First-principles data

InGaZnO4 with an amorphous structure, O atom (bonded to 2 In and 1 Zn; 2.48 Å from the defect) at an O vacancy holding two H (charge +2; as one H on metal and a hydroxyl; the missing O was bonded to 2 In and 1 Ga; nearest metals Ga at 1.8 Å, In at 2.1 Å, In at 3.0 Å, Ga at 3.7 Å and Ga at 3.7 Å) by LAK on r2SCAN geometries (remark: such values missed their lab check; a learned potential made the glass) -> ¹⁷O NMR quadrupolar coupling parameter C_Q 3.58 MHz